Computed values

Task: estimate the detailed balance with unit sticking on r2SCAN+rVV10//rev-vdW-DF2 result for Al(C₂H₅)Cl₂ adsorbed on Al-terminated theta-CuAl₂(001) (remark: the same calculation in rev-vdW-DF2 missed its lab check on binding energies).
Answer: log10 of the desorption rate constant in s⁻¹ (200 °C) -1.1, log10 of the desorption rate constant in s⁻¹ (300 °C) 2.1 and log10 of the desorption rate constant in s⁻¹ (400 °C) 4.3

Q: What does ωB97M-V//ωB97X-D3(BJ) give for the gas-phase oxidative addition PtCl2(CO)2 + HI → PtHCl2I(CO)2 (remark: this method missed its lab check on transition metals' reaction enthalpies)?
A: The reaction enthalpy at 298 K is 70.7 kJ/mol, the Gibbs energy of reaction at 100 °C and 1 bar is 122.5 kJ/mol, the Gibbs energy of reaction at 200 °C and 1 bar is 137.1 kJ/mol, the Gibbs energy of reaction at 300 °C and 1 bar is 151.7 kJ/mol and the Gibbs energy of reaction at 400 °C and 1 bar is 166.2 kJ/mol.

Q: What does r2SCAN+rVV10 give for a shorted capacitor of wurtzite ZnO (0001) between O-ended RuO2(101) electrodes (8 cation planes thick, rutile RuO2 strained to fit the film, abrupt single-domain model, at the interface that the polarization points away from) (remark: not checked against measurements)?
A: The areal density of contacts from the film's O to the electrode's Ru is 8.3 per nm², the shortest length of contacts from the film's O to the electrode's Ru is 1.93 Å, the mean length of contacts from the film's O to the electrode's Ru is 2.06 Å, the areal density of contacts from the film's Zn to the electrode's O is 5.5 per nm², the shortest length of contacts from the film's Zn to the electrode's O is 2.02 Å and the mean length of contacts from the film's Zn to the electrode's O is 2.06 Å.

Task: estimate the scalar-relativistic r2SCAN result for an isolated pair of neutral Na atoms (lowest electronic state found, relative to the separate atoms) (remark: not checked against measurements).
Answer: interaction energy (0.1 Å apart) 9154.0 eV, interaction energy (0.125 Å apart) 6429.3 eV, interaction energy (0.15 Å apart) 4756.4 eV, interaction energy (0.2 Å apart) 2873.6 eV, interaction energy (0.25 Å apart) 1855.0 eV and interaction energy (0.3 Å apart) 1234.6 eV

Task: estimate the optB88-vdW//PBE0-D3(BJ) result for the gas-phase reaction Ti(CH3)2Cp2 → Ti(CH3)Cp2 + CH3.
Answer: reaction enthalpy at 298 K 195.6 kJ/mol

Task: estimate the r2SCAN-D4//ωB97X-D3(BJ) result for the gas-phase ion-pair dissociation e⁻ + MnOCl → MnO⁺ + Cl⁻ + e⁻ (remark: not checked against measurements).
Answer: thermochemical threshold energy at 0 K 8.92 eV

Q: What does DD-PBE0 on HSE06 geometries give for Ge on Si's site in α-quartz SiO2 [P3221] (charge -1, spin 1/2, about C1 symmetry, nucleus: Si with 4 O at 1.58 to 1.63 Å, 3.22 Å from the atom with the most spin) (remark: a lower, rearranged state exists; the isotropic part lacks core polarization)?
A: The isotropic ²⁹Si hyperfine coupling a is -23.1 MHz and the axial ²⁹Si hyperfine coupling b (A∥ = a + 2b) is -1.20 MHz.

Q: What does harmonic transition-state theory on r2SCAN+rVV10//rev-vdW-DF2 give for the reaction TiCl* + H* → Ti* + HCl* on Si-terminated TiSi(210) (axes b < c < a) (remark: the same calculation in rev-vdW-DF2 missed its lab check on barriers; no saddle was found on the path)?
A: The log10 of the forward rate constant in s⁻¹ (200 °C, per site at unit coverages) is -13.1, the log10 of the forward rate constant in s⁻¹ (300 °C, per site at unit coverages) is -8.1, the log10 of the forward rate constant in s⁻¹ (400 °C, per site at unit coverages) is -4.6 and the log10 of the backward rate constant in s⁻¹ (300 °C, per site at unit coverages) is 12.1.